otherwise H-terminated Si(001)-(2×1) with nonrebonded SB steps, reaction GeH2(g) → GeH2* (addition to dangling bonds; the Ge atom bridges the two sites) at two neighbouring atoms of a step's edge (bare Si and bare Si), surface cell area 4.73 nm²
functional: r2SCAN+rVV10
remark: a structure isn't fully relaxed; one of the step's bonds has already formed
zero-point correction to E<sub>ads</sub> before reaction: 0.11 eV